Simulation summary

r2SCAN meta-GGA predicts that (0001) cleavage through a layer of substitutional Pb on Ru sites in ruthenium (space group No. 194) (Pb coverage 3.95 atoms nm⁻² or 1 per 4 primitive 1×1 cells, no net cell charge, cleavage through a 2.13 Å interlayer gap) (remark: this method missed its lab check; r2SCAN probably overstates the clean faces' magnetism) has a segregation energy per Pb atom from the bulk to the relaxed fracture surface (negative for an embrittler) of -3.58 eV and a relative shift of the relaxed separation work from the pure-crystal value of -39.5 %.